Computed values

formula, system, functional, remark, result
"alpha-cristobalite SiO₂ (101) surface, single silanol coverage 4.9 /nm²", "reaction O-Ru(EtCp)* + H2O + H2O → O-Ru(OH)* + EtCpH + H2O (co-reactant's ligand exchange; following O-H* + Ru(EtCp)(dmpd) → O-Ru(EtCp)* + Hdmpd; the grafted Ru is bonded to one O and one OH of the surface; dmpd = 2,4-dimethylpentadienyl), 1.63 nm² surface cell", HSE06-D3(BJ)//r2SCAN+rVV10, not checked against measurements, co-adsorption energy of both molecules before reaction (negative if bound) -1.58 eV
"Si(111), with one H on each top Si atom", "etch step (*Si)3Si(OH) + H2O(g) + H2O(g) → (*Si)2Si(OH)2 + *SiH + H2O(g) (H2O breaking the Si-Si back bond, with a second H2O as the proton's relay), 1.15 nm² cell", HSE06-D3(BJ)//r2SCAN+rVV10 with a CCSD(T) cluster correction, not checked against measurements, "co-adsorption energy of both molecules before reaction (negative if bound) -0.77 eV; reaction energy (from the separated reactants to the separated products) 0.00 eV; reaction energy (from the separated reactants to the adsorbed products, before desorption) -0.24 eV; desorption energy of the gaseous product 0.25 eV"
β-Si₃N₄(0001) surface with 6.0 NH₂ and 6.0 NH groups per nm², "etch step (*N)2(*NH)Si(NH2) + HF(g) + NH3(g) → (*N)2SiF(NH2)···*NH2 + NH3(g) (HF adding across the Si-N back bond (to *NH), with NH3 as the proton's relay), 1.50 nm² surface cell", ωB97M-V//r2SCAN+rVV10 with a CCSD(T) cluster correction, not checked against measurements, "co-adsorption energy of both molecules before reaction (negative if bound) -1.06 eV; reaction energy (from the separated reactants to the separated products) 0.38 eV; reaction energy (from the separated reactants to the adsorbed products, before desorption) 0.08 eV; desorption energy of the gaseous product 0.30 eV"